formula; case; method; remark; reactant adsorption energy (negative if bound) [eV]; energy change on forming the product from the separated reactants [eV]
Si(110), with one H on each top Si atom; etch step (*Si)(*SiH)2SiH + HF(g) → (*SiH)2SiHF + *SiH (HF breaking the Si-Si back bond), 1.25 nm² cell; HSE06-D3(BJ)//r²SCAN+rVV10 with a ωB97M-V cluster correction; not checked against measurements; -0.10; -0.64